Relaxed structures from a DFT study of Al in place of Hf at the 180° domain wall on (010) in polar orthorhombic (Pca21) HfO2

They can include metastable forms and reference structures, such as a clean host or a free molecule. Learned potentials proposed many of the starting structures, and made any amorphous part.

The defect with the wall at one place (AlHf71O144, charge -1), relaxed in r2SCAN+rVV10:
216
Lattice="5.013 5.2835 0 -5.013 5.2835 0 -0.0003 0.0006 45.7953" pbc="T T T"
O -1.33 1.659 0.064
O -1.331 6.943 0.064
O 1.253 3.7 0.239
O 1.253 8.984 0.239
Hf -2.498 5.282 1.208
Hf 2.515 5.282 1.208
Hf 0.13 2.378 1.331
Hf 0.13 7.662 1.331
O -0.709 5.811 2.239
O 4.304 5.812 2.239
O -3.233 6.98 2.341
O 1.78 6.98 2.341
O -0.78 3.237 2.895
O -3.262 4.351 2.891
O 1.751 4.351 2.891
O -0.78 8.521 2.895
Hf 0.019 4.981 3.926
Hf 0.019 10.264 3.926
Hf -2.494 2.652 3.974
Hf -2.494 7.935 3.974
O -1.217 1.286 4.944
O -1.217 6.57 4.944
O -3.729 6.319 4.964
O 1.284 6.319 4.964
O 1.272 3.69 5.317
O -1.228 3.923 5.303
O 1.272 8.974 5.317
O -1.228 9.206 5.303
Hf 0.035 2.31 6.329
Hf -2.472 5.287 6.33
Hf 2.541 5.287 6.33
Hf 0.035 7.593 6.329
O -0.666 5.822 7.317
O 4.347 5.822 7.317
O -3.17 7.061 7.318
O 1.843 7.061 7.317
O -0.673 3.185 8.013
O -3.177 4.409 8.015
O 1.836 4.409 8.015
O -0.673 8.469 8.013
Hf -2.47 2.639 9.032
Hf 0.035 4.947 9.029
Hf -2.47 7.923 9.032
Hf 0.035 10.231 9.029
O -3.712 6.324 10.007
O 1.301 6.324 10.007
O -1.206 6.54 10.007
O 3.807 6.54 10.008
O 1.285 3.685 10.385
O -1.22 3.895 10.385
O 1.285 8.969 10.385
O -1.22 9.178 10.385
Hf 0.046 2.294 11.398
Hf -2.463 5.278 11.4
Hf 2.551 5.278 11.4
Hf 0.046 7.578 11.398
O -0.646 5.803 12.374
O 4.366 5.803 12.375
O -3.154 7.049 12.375
O 1.858 7.048 12.375
O -0.656 3.168 13.079
O -3.16 4.395 13.079
O 1.851 4.395 13.079
O -0.657 8.451 13.078
Hf -2.458 2.624 14.104
Hf 0.047 4.932 14.099
Hf -2.458 7.908 14.103
Hf 0.048 10.216 14.102
O -3.697 6.309 15.069
O 1.316 6.308 15.067
O -1.191 6.526 15.066
O 3.822 6.527 15.07
O 1.292 3.671 15.445
O -1.213 3.879 15.445
O 1.291 8.952 15.444
O -1.214 9.165 15.445
Hf 0.055 2.285 16.471
Hf -2.447 5.265 16.472
Hf 2.556 5.261 16.471
Hf 0.055 7.56 16.472
O -0.636 5.786 17.44
O 4.363 5.798 17.445
O -3.15 7.031 17.438
O 1.863 7.031 17.443
O -0.651 3.156 18.145
O -3.16 4.369 18.128
O 1.858 4.379 18.138
O -0.663 8.443 18.13
Hf -2.438 2.6 19.174
Hf 0.066 4.925 19.191
Hf -2.46 7.887 19.177
Hf 0.058 10.192 19.151
O -3.692 6.274 20.11
O -1.168 6.534 20.134
O -1.166 1.241 20.184
O 1.348 6.282 20.155
O 1.284 3.635 20.49
O -1.215 3.886 20.516
O 1.289 8.915 20.471
O -1.202 9.164 20.51
Hf -2.488 5.244 21.515
Hf 0.063 2.264 21.597
Hf 2.625 5.269 21.554
Hf 0.046 7.597 21.567
O -0.75 5.844 22.539
O -3.144 7.028 22.457
O 4.355 5.786 22.643
O 1.802 6.966 22.563
O -3.296 4.33 23.093
O 1.781 4.305 23.101
O -0.709 3.159 23.217
O -0.676 8.421 23.241
Hf 0.155 5.006 24.101
Al 0.172 10.124 24.055
Hf -2.504 2.668 24.237
Hf -2.517 7.898 24.208
O -3.832 6.242 25
O 1.205 6.369 25.192
O 3.768 4.417 25.301
O -1.331 4.364 25.361
O 1.234 3.671 25.495
O 1.21 8.991 25.459
O -1.459 6.97 25.714
O -1.456 1.743 25.776
Hf -2.729 5.383 26.522
Hf 2.436 5.375 26.566
Hf -0.258 8.307 26.693
Hf -0.277 3.052 26.767
O -4.463 4.86 27.638
O 0.594 4.864 27.642
O 3.104 3.684 27.732
O -1.932 3.713 27.774
O 0.618 2.149 28.323
O -1.934 6.29 28.309
O 3.099 6.283 28.34
O 0.606 7.452 28.319
Hf -0.16 0.39 29.318
Hf 2.367 2.708 29.341
Hf -0.179 5.681 29.282
Hf 2.351 7.99 29.354
O 1.105 4.079 30.355
O -1.392 4.319 30.386
O 3.619 4.314 30.376
O 1.103 9.369 30.36
O 1.083 1.441 30.724
O -1.421 1.668 30.745
O 1.075 6.72 30.718
O -1.424 6.957 30.736
Hf -0.151 3.043 31.703
Hf -2.662 5.354 31.703
Hf 2.342 5.352 31.696
Hf -0.155 8.322 31.707
O -1.956 3.58 32.735
O 3.057 3.579 32.732
O -4.458 4.801 32.733
O 0.556 4.801 32.734
O 0.544 2.166 33.431
O -1.96 6.209 33.431
O 3.047 6.206 33.431
O 0.543 7.449 33.431
Hf -0.155 0.393 34.404
Hf 2.355 2.694 34.403
Hf -0.152 5.676 34.407
Hf 2.356 7.977 34.403
O 1.115 4.075 35.426
O -1.39 4.287 35.426
O 3.623 4.287 35.426
O 1.115 9.359 35.425
O 1.096 1.429 35.801
O -1.411 1.648 35.802
O 1.096 6.712 35.803
O -1.411 6.932 35.802
Hf -0.143 3.023 36.776
Hf -2.652 5.332 36.772
Hf 2.362 5.332 36.772
Hf -0.142 8.307 36.775
O -1.942 3.563 37.795
O 3.071 3.564 37.795
O -4.447 4.784 37.797
O 0.567 4.784 37.798
O 0.556 2.149 38.492
O -1.953 6.193 38.492
O 3.061 6.194 38.492
O 0.556 7.433 38.492
Hf -0.145 0.378 39.475
Hf 2.362 2.684 39.474
Hf -0.145 5.662 39.475
Hf 2.362 7.968 39.474
O 1.121 4.048 40.507
O -1.379 4.281 40.494
O 3.634 4.281 40.494
O 1.121 9.332 40.507
O -1.397 1.653 40.847
O -1.397 6.936 40.846
O 1.104 1.401 40.866
O 1.104 6.684 40.866
Hf -2.629 5.32 41.83
Hf 2.384 5.32 41.83
Hf -0.128 2.99 41.879
Hf -0.128 8.274 41.879
O -1.857 3.624 42.922
O 3.156 3.624 42.922
O -4.34 4.732 42.916
O 0.673 4.732 42.916
O -1.895 6.275 43.468
O 3.118 6.275 43.468
O 0.596 2.16 43.571
O 0.596 7.443 43.571
Hf -0.245 0.308 44.472
Hf -0.245 5.592 44.472
Hf 2.385 2.689 44.596
Hf 2.385 7.973 44.596
O -1.358 4.268 45.576
O 3.655 4.268 45.576
O -3.8 6.309 45.746
O 1.213 6.309 45.746

The defect with the wall at one place (AlHf71O144, charge -1), relaxed in r2SCAN+rVV10:
216
Lattice="5.013 5.2835 0 -5.013 5.2835 0 -0.0003 0.0006 45.7953" pbc="T T T"
O -1.312 1.583 0.006
O 1.23 3.763 0.026
O -1.281 4.16 0.007
O 3.732 4.16 0.007
O -3.816 6.34 0
O 1.197 6.34 0
O -1.312 6.866 0.006
O 1.23 9.047 0.026
Hf 0.04 2.537 1.233
Hf -2.472 5.373 1.229
Hf 2.541 5.373 1.229
Hf 0.04 7.821 1.232
O 1.741 1.893 2.279
O -0.764 6.008 2.275
O 4.249 6.008 2.275
O 1.741 7.176 2.279
O -0.811 3.398 2.859
O -3.316 4.506 2.86
O 1.697 4.506 2.86
O -0.811 8.681 2.859
Hf -2.527 2.78 3.922
Hf 2.486 2.78 3.922
Hf -0.021 5.124 3.92
Hf -0.021 10.407 3.92
O -1.257 1.441 4.942
O -3.763 6.461 4.942
O 1.25 6.461 4.942
O -1.257 6.724 4.942
O 1.246 3.827 5.288
O -1.26 4.075 5.287
O 3.753 4.075 5.287
O 1.246 9.111 5.288
Hf 0 2.465 6.309
Hf -2.506 5.434 6.309
Hf 2.506 5.434 6.309
Hf 0 7.749 6.309
O 1.8 1.923 7.309
O -0.706 5.976 7.308
O 4.307 5.976 7.308
O 1.8 7.207 7.309
O -0.712 3.338 8
O -3.218 4.559 8
O 1.795 4.559 8
O -0.712 8.622 8
Hf -2.508 2.793 9.014
Hf 2.505 2.793 9.014
Hf -0.002 5.103 9.013
Hf -0.001 10.387 9.013
O -1.246 1.416 10.003
O -3.753 6.479 10.003
O 1.26 6.479 10.003
O -1.247 6.7 10.003
O 1.251 3.84 10.376
O -1.255 4.055 10.376
O 3.758 4.055 10.376
O 1.251 9.123 10.376
Hf 0.006 2.456 11.389
Hf -2.501 5.437 11.389
Hf 2.512 5.437 11.389
Hf 0.006 7.74 11.388
O 1.816 1.925 12.375
O -0.69 5.968 12.374
O 4.323 5.967 12.375
O 1.816 7.209 12.374
O -0.697 3.332 13.076
O -3.202 4.56 13.077
O 1.81 4.56 13.076
O -0.697 8.615 13.076
Hf -2.5 2.791 14.095
Hf 2.515 2.792 14.095
Hf 0.007 5.099 14.093
Hf 0.008 10.382 14.096
O -1.234 1.412 15.074
O -3.741 6.477 15.075
O 1.272 6.476 15.071
O -1.235 6.696 15.072
O 1.254 3.837 15.447
O -1.251 4.049 15.448
O 3.76 4.053 15.448
O 1.254 9.12 15.447
Hf 0.012 2.455 16.469
Hf -2.489 5.435 16.471
Hf 2.515 5.435 16.468
Hf 0.014 7.734 16.473
O 1.816 1.917 17.449
O -0.678 5.958 17.443
O 1.824 7.207 17.447
O 4.318 5.972 17.454
O -3.201 4.548 18.142
O 1.81 4.552 18.142
O -0.7 8.617 18.141
O -0.693 3.327 18.153
Hf -2.483 2.785 19.179
Hf 2.504 2.792 19.177
Hf 0.018 5.095 19.189
Hf 0.016 10.377 19.161
O -3.739 6.461 20.145
O 1.297 6.467 20.148
O -1.226 6.701 20.127
O -1.213 1.421 20.195
O 1.242 3.822 20.512
O -1.261 4.063 20.526
O 3.76 4.063 20.507
O 1.251 9.112 20.501
Hf -2.515 5.434 21.543
Hf 0.005 7.749 21.521
Hf 0.018 2.438 21.598
Hf 2.572 5.454 21.576
O 1.84 1.963 22.489
O -0.746 6.016 22.528
O 1.783 7.206 22.515
O 4.32 5.974 22.668
O -0.759 3.364 23.211
O -3.279 4.602 23.2
O 1.712 4.581 23.162
O -0.674 8.672 23.179
Al 0.111 10.267 24.106
Hf -2.548 2.832 24.206
Hf 2.548 2.903 24.157
Hf -0.036 5.134 24.2
O 0.981 1.069 25.188
O 1.131 6.45 25.245
O -1.399 6.821 25.265
O 3.789 4.311 25.385
O -1.503 1.679 25.466
O 1.264 3.799 25.547
O 1.22 9.072 25.547
O -1.275 4.223 25.558
Hf 2.495 5.448 26.543
Hf -2.67 5.458 26.506
Hf -0.066 2.534 26.558
Hf -0.069 7.8 26.568
O 1.536 1.81 27.687
O -1.012 6.154 27.713
O 4.016 6.178 27.803
O 1.478 7.085 27.759
O -0.893 8.777 28.111
O -0.826 3.461 28.194
O -3.36 4.494 28.159
O 1.662 4.513 28.172
Hf -2.45 2.732 29.2
Hf 2.526 2.747 29.196
Hf 0.029 5.238 29.18
Hf 0.044 10.489 29.219
O 1.238 3.705 30.485
O 3.743 4.24 30.469
O -1.269 4.262 30.483
O -3.903 6.406 30.528
O -1.404 6.853 30.533
O 1.242 8.979 30.475
O -1.412 1.558 30.583
O 1.092 6.393 30.57
Hf -0.131 2.769 31.697
Hf -2.634 5.205 31.689
Hf 2.38 5.2 31.689
Hf -0.124 8.028 31.688
O -1.83 3.412 32.774
O 3.189 3.403 32.766
O 0.682 4.553 32.776
O 0.675 9.841 32.757
O 0.696 1.9 33.354
O -1.807 6.058 33.352
O 3.195 6.052 33.366
O 0.693 7.19 33.366
Hf -0.079 0.163 34.377
Hf -0.077 5.451 34.384
Hf -2.583 7.793 34.378
Hf 2.43 7.789 34.384
O 1.182 3.847 35.44
O -1.325 4.108 35.441
O 3.688 4.106 35.439
O 1.181 9.132 35.437
O -1.353 1.464 35.784
O -3.86 6.489 35.778
O 1.153 6.49 35.786
O -1.355 6.749 35.779
Hf -0.084 2.814 36.773
Hf -2.592 5.14 36.771
Hf 2.423 5.138 36.773
Hf -0.084 8.098 36.772
O -1.866 3.374 37.812
O 3.148 3.374 37.812
O 0.642 4.577 37.813
O 0.641 9.861 37.811
O 0.628 1.944 38.488
O -1.879 6.006 38.488
O 3.134 6.005 38.49
O 0.626 7.229 38.49
Hf -0.088 0.174 39.474
Hf -0.088 5.458 39.474
Hf -2.594 7.775 39.473
Hf 2.419 7.775 39.473
O 1.182 3.846 40.523
O -1.324 4.101 40.522
O 3.689 4.101 40.522
O 1.182 9.13 40.523
O -1.349 1.469 40.862
O -3.855 6.478 40.862
O 1.158 6.478 40.863
O -1.349 6.753 40.862
Hf -0.068 2.8 41.866
Hf -2.575 5.145 41.863
Hf 2.438 5.145 41.863
Hf -0.068 8.083 41.866
O -1.769 3.43 42.956
O 3.244 3.43 42.956
O -4.274 4.516 42.956
O 0.739 4.516 42.956
O 0.667 1.914 43.526
O -1.838 6.034 43.522
O 3.175 6.035 43.522
O 0.667 7.197 43.527
Hf -0.142 5.389 44.549
Hf 4.871 5.389 44.549
Hf 2.371 2.549 44.554
Hf 2.371 7.833 44.554
